Computed values

| Crystal | Space group | Method | Orbital moment of the most magnetic atom in r2SCAN [μB] |
|---|---|---|---|
| OsFeBa3O7 | I4mm | r²SCAN with spin-orbit coupling in second variation | 0.017 |